Computed values

compound	symmetry	system	functional	mean outward displacement of first-shell atoms from the defect site [Å]	largest host-atom relaxation distance [Å]
GaInPSb	Pmm2, #25	neutral P-on-In antisite (P_{In}), (001) biaxial strain ε = -1.6% (indexed on the ordered crystal's axes), 32 atoms per cell	GGA-PBE	-0.137	0.203
GeBi2Te4	R-3m, #166	neutral Bi vacancy defect (Vac_{Bi}), periodic cell with 28 atoms	rVV10	-0.040	0.275